Task: estimate the r2SCAN+D3(BJ) result for a neutral F interstitial in Bi2Sb2Se3Te3 (C2/m) (30-atom cell).
Answer: largest shift of a host atom 0.581 Å

Task: estimate the r²SCAN result for neutral interstitial O in Hf4GePN2 (P-6m2) (cell size N_atoms = 32).
Answer: largest shift of a host atom 0.317 Å